{"compound": "L12 TiAl3", "system": "Zr dopant on a Ti site (Zr(Ti)), 1 in 8", "method": "optPBE-vdW", "density of states within about 0.4 eV of the Fermi energy [states/eV per atom]": 0.549}
{"compound": "Nb9SeS8", "space_group": "R3m, No. 160", "system": "close pair", "method": "r²SCAN", "density of states within about 0.4 eV of the Fermi energy [states/eV per atom]": 0.588, "E_int of the pair (< 0 for attraction) [eV]": -0.104}
{"compound": "PdNiAu2Sn6", "space_group": "P2_1/c, No. 14", "method": "r²SCAN", "density of states within about 0.4 eV of the Fermi energy [states/eV per atom]": 0.388}
{"compound": "Sc3PtGa2Al3", "space_group": "P-62m", "system": "neutral Al interstitial, 27-atom cell", "method": "rMS-RPBEl", "density of states within about 0.4 eV of the Fermi energy [states/eV per atom]": 0.380}
{"compound": "MoB", "space_group": "C2/c", "system": "Pt substituting for Mo, 1 in 14", "method": "LDA (VWN)", "density of states within about 0.4 eV of the Fermi energy [states/eV per atom]": 0.449}
{"compound": "Mo4P3As5", "space_group": "Cm, No. 8", "system": "neutral interstitial O (O(i)), 36-atom cell", "method": "PBEsol", "density of states within about 0.4 eV of the Fermi energy [states/eV per atom]": 0.339}
{"compound": "Ti6Ge2Si", "space_group": "P31m, No. 157", "system": "neutral Ge vacancy defect (Vac(Ge)), 54-atom cell", "method": "MS-B86bl", "density of states within about 0.4 eV of the Fermi energy [states/eV per atom]": 0.749}
{"compound": "WRh3", "space_group": "P63/mmc", "system": "Re substituting for W, 16.7% Re", "method": "HSE06", "density of states within about 0.4 eV of the Fermi energy [states/eV per atom]": 0.587}